First-principles data

melt-quenched amorphous InGaZnO₄ (quench rate 3 K/ps), O atom (neighbours Ga at 1.82 Å (which has 3 O), Zn at 1.89 Å (4 O), In at 2.18 Å (6 O); 3.0 Å from the defect) at an O vacancy holding one H (charge 0; as H on metal; the missing O was bonded to 1 In, 1 Ga and 2 Zn; nearest metals Ga at 1.8 Å, Zn at 2.1 Å, In at 2.4 Å, Zn at 2.5 Å and Ga at 3.5 Å) by LAK on r2SCAN geometries (remark: not checked against measurements; a learned potential made the glass; it may ionize in a larger cell; this form is never the stable one in HSE06) => isotropic ¹⁷O hyperfine coupling -48.0 MHz, principal ¹⁷O hyperfine value (smallest in size) -35.9 MHz, principal ¹⁷O hyperfine value (middle in size) -36.2 MHz, principal ¹⁷O hyperfine value (largest in size) -72.0 MHz